DFT results

crystal  system  method  remark  log10 of the reaction probability per collision from the gas (300 °C, if the layer doesn't block it)
the reaction Si2H6* → SiH3SiH2* + H* on Ru(0001) precovered with 11.8 O per nm²  1.02 nm² cell  harmonic transition-state theory on r2SCAN+rVV10//rev-vdW-DF2  the same calculation in rev-vdW-DF2 missed its lab check on clean surfaces' barriers; any barrier to entering the layer is left out  0.0
reaction Mo(CH2CHCH2)Cp(CO)2* → Mo(cyclo[CCHCHCHCH])(CH2CHCH2)(CO)2* + H* on Mo(110) precovered with 11.4 H per nm²  A = 1.75 nm²  harmonic transition-state theory on RPBE//rev-vdW-DF2  may be too fast, as any rise to the separated fragments isn't counted  -21.3